Q: What does rev-vdW-DF2 give for VNbO5 [P4/nmm] (+1.5% uniaxial strain along [100], other dimensions held)?
A: The direction-averaged hole mass m_h (harmonic mean) is 2.387 m_0, the E_strained − E_unstrained is 1.490 meV atom⁻¹ and the uniaxial stress (+ tensile, − compressive) is 2.836 GPa.